When the complex formed by a Zr substitutional on Si and the H interstitial (Zr_Si–H_i) in alpha-quartz SiO2 (space group P3_221, #154) (charge 0, spin 1/2, about C1 symmetry, nucleus: Si with 4 O at 1.61 to 1.67 Å, 3.14 Å from the atom with the most spin) is calculated with DD-PBE0 on HSE06 geometries (remark: this charge is never the stable one), the net spin on the atom (in its Voronoi cell) is 0.071 electrons.